PET-OMAD-S+D3(BJ) (machine-learned potential) run on Al2Se3S2 in Cm, -1% uniaxial strain along [010] finished: elastic strain energy = 0.743 meV/atom, uniaxial stress (+ tensile, − compressive) = -1.166 GPa
MS2 run on SbGaO2Se in P4mm, -0.75% biaxial strain in the (001) plane finished: elastic strain energy = 1.429 meV/atom, mean in-plane stress σ∥ (positive = tensile) = -1.813 GPa
DFT (PBEsol) run on ilmenite-type ZnGeO3 in R-3, +1.5% shear strain between [0001] and [1-100] finished: elastic strain energy = 0.207 meV/atom, τ = 0.446 GPa
PET-OMat-S (machine-learned potential) run on Mn5Pt in Cmmm, +1.12% shear strain between [001] and [100] finished: elastic strain energy = 0.523 meV/atom, τ = 1.144 GPa
optPBE-vdW run on Ti2ZrSe5Te in P3m1, +3% biaxial strain in the (0001) plane finished: elastic strain energy = 13.73 meV/atom, mean in-plane stress σ∥ (positive = tensile) = 2.981 GPa
PET-MAD-S 1.6 (machine-learned potential) run on Zr5Se4 in I4/m, -1% uniaxial strain along [110] finished: elastic strain energy = 0.781 meV/atom, uniaxial stress (+ tensile, − compressive) = -1.143 GPa
PET-OMAD-S (machine-learned potential) run on TiAl3Cu12 in Fmm2, +0.5% uniaxial strain along [100] finished: elastic strain energy = 0.182 meV/atom, uniaxial stress (+ tensile, − compressive) = 0.984 GPa
DFT (PBEsol) run on La2Mo4O15 in P21/c, +1% biaxial strain in the (001) plane, other dimensions held finished: elastic strain energy = 1.151 meV/atom, mean in-plane stress σ∥ (positive = tensile) = 1.224 GPa
DFT (LDA) run on molybdenum diselenide (MoSe2) in C2/m, +2.25% biaxial strain in the (100) plane finished: elastic strain energy = 11.27 meV/atom, mean in-plane stress σ∥ (positive = tensile) = 3.964 GPa
SevenNet-l3i5 (machine-learned potential) run on ordered Hf0.75Zr0.25O2 in P-4m2, -3% biaxial strain in the (001) plane finished: elastic strain energy = 35.25 meV/atom, mean in-plane stress σ∥ (positive = tensile) = -16.79 GPa
PET-MAD-S 1.6 (machine-learned potential) run on LaRu2GeSi in I4mm, +1.5% biaxial strain in the (001) plane finished: elastic strain energy = 4.395 meV/atom, mean in-plane stress σ∥ (positive = tensile) = 2.676 GPa
PET-OMat-S+D3(BJ) (machine-learned potential) run on Rb2LiAsF6 in Fm-3m, -2.4% uniaxial strain along [001] finished: elastic strain energy = 0.840 meV/atom, uniaxial stress (+ tensile, − compressive) = -0.776 GPa
PET-OMat-S (machine-learned potential) run on SrCuTeO6 in P-31c, +2.4% biaxial strain in the (0001) plane finished: elastic strain energy = 10.41 meV/atom, mean in-plane stress σ∥ (positive = tensile) = 4.736 GPa
DFT (r2SCAN) run on ordered Ga0.2In0.6Al0.2N in R3m, -1.5% uniaxial strain along [11-20] finished: elastic strain energy = 1.865 meV/atom, uniaxial stress (+ tensile, − compressive) = -2.938 GPa
MACE-MPA-0 (machine-learned potential) run on V3Cr4 in R-3, -0.5% uniaxial strain along [0001] finished: elastic strain energy = 0.176 meV/atom, uniaxial stress (+ tensile, − compressive) = -0.913 GPa
PET-OMat-S (machine-learned potential) run on BiInSb2Te6 in Imm2, +1.2% shear strain between [001] and [010] finished: elastic strain energy = -0.078 meV/atom, τ = -0.032 GPa